Formula & Symmetry & Functional & Result \\
\hline
Na5Mg3SbN & P4mm & r2SCAN & crystallographic density D_x 1.92 g/cm3; formation energy ΔE_cp relative to the most competing phases 158 meV atom⁻¹; cohesive energy 2.09 eV atom⁻¹; DOS at the Fermi level 0.26 per eV per atom \\
B6O12Te & R-3 & r2SCAN & crystallographic density D_x 2.79 g/cm3; formation energy ΔE_cp relative to the most competing phases 56 meV atom⁻¹; cohesive energy 6.02 eV atom⁻¹ \\